Simulation summary

At the PET-MAD-S 1.6 (machine-learned potential) level, rhombohedral GeSe (remark: doubtful: it relaxed to a cell whose proportions differ from the given one's by over 8%) shows a lowest optical phonon at the zone centre (negative if imaginary) of 127.7 cm⁻¹.

At the SevenNet-0 (machine-learned potential) level, cubic KCdF3 (Pm-3m) shows a lowest optical phonon at the zone centre (negative if imaginary) of -33.62 cm⁻¹.